Calculated properties

RPBE ΔSCF on r2SCAN+rVV10 geometries run on pristine Ir(111), surface Ir atom (bonded to 9 Ir, and to Ga of the adsorbate; level with the adsorbate-free surface's top heavy atom; one of 3 alike) beside reacted GaMe3 (split into CH3Ga (on Ir) and 2 × CH3 (on Ir)), adsorbed at a surface density of 0.98 × 10¹⁴ per cm² (remark: its lab check passed, but had no case like this; other products may be lower) finished: Ir 4f7/2 BE (vs. EF, one-point calibration to experiment) = 60.31 eV, EB(Ir 4f7/2) − EB(substrate Ir 4f7/2) = -0.50 eV